Computed values

Task: estimate the r2SCAN result for triclinic BaAg2VSe3S (P1) (remark: doubtful: it includes the strain energy of another functional's geometry).
Answer: energy of mixing from BaAg2VS4 and BaAg2VSe4 in the I222 structure 3.155 meV/atom

Q: What does r2SCAN give for monoclinic BaAg2VSe2S2 (C2) (remark: doubtful: it includes the strain energy of another functional's geometry)?
A: The energy of mixing from BaAg2VS4 and BaAg2VSe4 in the I222 structure is 4.381 meV/atom.